Simulation summary

| crystal | system | theory | remark | peak cross-section of the O K-edge absorption (1st of 2 peaks) [Mb] | peak cross-section of the O K-edge absorption (2nd of 2 peaks) [Mb] |
|---|---|---|---|---|---|
| amorphous InGaZnO4 | O atom (neighbours Zn at 2.06 Å (which has 4 O), In at 2.11 Å (5 O), In at 2.15 Å (5 O), In at 2.24 Å (6 O); 2.32 Å from the defect) at an O vacancy (charge +2; the missing O was bonded to 2 In, 1 Ga and 1 Zn; nearest metals In at 2.3 Å, In at 2.3 Å, Zn at 2.5 Å, Ga at 2.9 Å and Ga at 3.2 Å), 1 eV broadening, energies calibrated against the measured ZnO peak | r²SCAN with a full core hole | not checked against measurements; a learned potential made the glass | 1.23 | 0.68 |